First-principles data

| crystal | system | method | remark | core-level C 1s binding-energy shift (relative to C bonded to 3 H and N in gaseous ZrCp(NMe2)3) [eV] |
|---|---|---|---|---|
| SiO$_{2}$(101) (α-cristobalite, single SiOH: 4.9 nm⁻²) | C atom (in C11H24N3Zr; bonded to 3 H and N; one of 6 alike) of reacted ZrCp(NMe2)3 (turned into C11H24N3Zr (with H from the slab, on O)), 0.61 nm⁻² coverage | HSE06 ΔSCF on r²SCAN+rVV10 geometries | not checked against measurements; other products may be lower | 0.47 |